r2SCAN meta-GGA gives CaAg6F12 (P-1) an energy offset ΔE to the next same-spin valence band of 0.01 eV.
r²SCAN+U+rVV10 gives monoclinic NaLiCoCl4 (C2, No. 5) an energy offset ΔE to the next same-spin valence band of 0.08 eV.
r2SCAN meta-GGA gives Rb6RhF12 (P-1) an energy offset ΔE to the next same-spin valence band of 0.04 eV and a splitting between the highest spin-up and highest spin-down valence states of 0.00 eV.
r²SCAN+rVV10 gives tetragonal Ca5BiP2 (I4/mcm, No. 140) an energy offset ΔE to the next same-spin valence band of 0.01 eV.
r²SCAN+U+rVV10 gives monoclinic FeO3 (C2/m, No. 12) an energy offset ΔE to the next same-spin valence band of 0.04 eV.